DFT results

Crystal  Space group  System  Method  Remark  Electron affinity [eV]
SrZnAsF  -  (100) film, about 8 Å thick, with Bi for the outermost As  HSEsol  -  2.5
(1 0 0) β-RbCrCl3 surface  C2/m  thickness t = 18.0 Å  AM05  not the ground state  3.1
(1 1 0) ZrNH surface  F-43m  thickness t = 8.8 Å  HSE06  -  2.6
NaAg2AsO4  I-42m  (100) surface, 7.4 Å film  PBEsol  -  5.3
CdZnS2  Pmn21  (100) surface, 5.9 Å film  HSE06  -  3.4
(0 1 0) Ag2CdSiSeTe3 surface  Cm  thickness t = 17.5 Å  TASK  -  3.8
NaSrBi  -  thin (10-10)-oriented layer, thickness: approx. 7 Å, indexing: ordered cell  PBEsol+D3(BJ)  -  3.0
(0 1 0) Sr2HfPbO6 surface  P21/c  thickness t = 5.9 Å  HISS  -  2.6